Calculated properties

GeSi [P3m1] / DFT-PBEsol / C33: 173.2 GPa / C44: 51.21 GPa / Poisson's ratio ν_H in the Hill approximation: 0.217 / Vickers hardness predicted by an empirical model: 8.582 GPa / aggregate compressional wave velocity V_P: 6.328 km s⁻¹ / isotropic aggregate V_S: 3.803 km s⁻¹
2H-Te2W / rev-vdW-DF2 / C33: 47.10 GPa / C44: 21.19 GPa / Poisson's ratio ν_H in the Hill approximation: 0.178